Task: estimate the DFT (r2SCAN) result for a (110) thin film of Nb1 Si1 Ta1 (~9 Å thick ({112} of the parent tetragonal lattice), outermost Ta replaced by Hf).
Answer: work function 3.52 eV

Q: What does DFT (PBEsol) give for Pd1 Zn5 (010) in Amm2 (4.2 Å thick film)?
A: The work function is 4.24 eV.

Task: estimate the HISS result for As1 Ca1 Mg2 Sb1 in P3m1.
Answer: calculated widest gap in the density of states around E_F 1.821 eV and calculated occupied-unoccupied gap 1.821 eV

Task: estimate the GFN1-xTB (tight binding) result for Al1 As2 Ga3 In1 P3 in Cm.
Answer: alloy formation enthalpy from the Imm2 parent compounds InAl4P3As2 and InGa4P3As2 -19.62 meV atom⁻¹

Task: estimate the DFT (r2SCAN) result for Ti2Al5 in C2/m.
Answer: shortest interatomic distance d_min 2.776 Å

Task: estimate the hybrid DFT (HSE06) result for Ag substituting for Sn in SnGeBi2Se5 in Cm (1 in 4).
Answer: calculated occupied-unoccupied gap 0.000 eV

Q: What does DFT (PBEsol) give for Ir1 Ta4 in I4/m?
A: The atomic volume is 16.8 Å³/atom.

Q: What does DFT (PBEsol) give for Sr4Fe3IrSi4 in P-4m2?
A: The density of states within about 0.4 eV of the Fermi energy is 0.805 states/eV per atom.

Task: estimate the PET-OMat-S (machine-learned potential) result for La1 N2 V1 (10-10) in P3_121 (11.2 Å thick film).
Answer: surface energy γ 1.25 J m-2

Q: What does DFT (r2SCAN) give for W_{Cr} in C1 Cr1 Mo1 Si2 Y2 in Cm (1 out of 4)?
A: The density of states within about 0.4 eV of the Fermi energy is 0.353 states/eV per atom.

Q: What does DFT (LDA) give for Co1 Rh1 Ti4 (101) in P4/mmm (11.4 Å thick film)?
A: The magnetic moment per atom is 0.00 μ_B/atom.

Q: What does HISS give for Gd1 Pd2 Si1 (001) in Pnma (8.3 Å thick film)?
A: The work function is 3.58 eV.

Q: What does DFT (LDA) give for Ge1 Pd9 Ti2 in P4/mmm?
A: The density of states within about 0.4 eV of the Fermi energy is 0.368 states/eV per atom.

Q: What does hybrid DFT (HSE06) give for Cd1 Cu2 Ge1 S4 (100) in I-42m (13.6 Å thick film)?
A: The electron affinity χ is 4.97 eV.

Task: estimate the DFT (r2SCAN) result for Co1 F6 Pt1 (10-10) in R-3 (5.8 Å thick film).
Answer: ⟨d_NN⟩ 1.903 Å, slab thickness between the outermost nuclei 7.058 Å and shortest interatomic distance d_min 1.712 Å

Task: estimate the r²SCANh result for Ba8 Br8 Ge1 Si1 in P-1 (remark: doubtful: it includes the strain energy of another functional's geometry).
Answer: alloy formation enthalpy from the C2/m parent compounds Ba4SiBr4 and Ba4GeBr4 -0.012 meV atom⁻¹

Q: What does r²SCAN+rVV10 give for Al2 Lu1 Ni1 (110) in Cmcm (11.1 Å thick film)?
A: The calculated electronic band gap is 0.00 eV.

Q: What does DFT (PBEsol) give for Ge1 Ru2 Si1 in P2_1?
A: The atomic volume is 13.5 Å³/atom.

Q: What does HSE06+D3(BJ) give for neutral V_{S} (site 6 of 7) in Hf2 S7 Se1 Sn2 in Pm (pure-element reservoirs, 24-atom supercell) (remark: doubtful: it includes the strain energy of another functional's geometry)?
A: The E_form is 2.53 eV.

Q: What does LDA (VWN) give for Sn_{Ta} in Mo3 Ta1 W2 in P4/mmm (1 out of 4)?
A: The density of states within about 0.4 eV of the Fermi energy is 0.565 states/eV per atom.

Q: What does r²SCAN+rVV10 give for C3 Cr1 Ta1 Zr1 (010) in Imm2 (4.5 Å thick film)?
A: The surface energy γ is 1.89 J m-2.

Q: What does SevenNet-l3i5 (machine-learned potential) give for neutral V_{Ir} in Al4 Ir1 Ni1 Rh2 in R-3m (pure-element reservoirs, 32-atom supercell)?
A: The E_form is 1.57 eV.

Task: estimate the hybrid DFT (HSE06) result for Hf1 La1 Rh2 (110) in P4/mmm (9.2 Å thick film).
Answer: calculated electronic band gap 0.00 eV

Q: What does r²SCAN+D3(BJ) give for Se_{Cl} in Cl2 H12 O6 Sr1 in P321 (1 out of 4)?
A: The total spin moment m_s of the cell is 1 Bohr magnetons and the maximum site-projected spin moment is 0.505 Bohr magnetons.